Compound; Case; Method; Remark; Isotropic ¹¹⁹Sn hyperfine coupling constant A_iso [MHz]; A_dip(¹¹⁹Sn) (A∥ = A_iso + 2A_dip) [MHz]
rutile SnO2; In atom occupying a Sn lattice site neighboring the H interstitial (In_{Sn}–H_{i}), charge +1, spin 1/2, about C1 symmetry, nucleus: Sn with 6 O at 2.01 to 2.18 Å, 2.18 Å from the atom with the most spin; r2SCAN on HSE06 geometries; the isotropic part lacks core polarization; 123; 5.09